DFT results

L12 TiPt3 (Pm-3m) / DFT (PBE) / avg. Fermi velocity vF 2.797 10⁵ m/s
Ta3NbO10 (Pm), ε_biax = +2% in the (001) plane, all other strains zero / DFT (PBE) / computed energy gap 2.11 eV
ZrTiGe2Si2 (C2) / r2SCAN meta-GGA / lattice parameter a 5.053 Å / unit-cell edge length b 8.665 Å / c 5.104 Å / D_calc 5.819 g/cm^3 / mean nearest-neighbour distance 2.638 Å / lattice parameter β (conventional cell) 119.6 °
HfSnO4 (P-4m2) / r²SCAN0 / computed energy gap 4.29 eV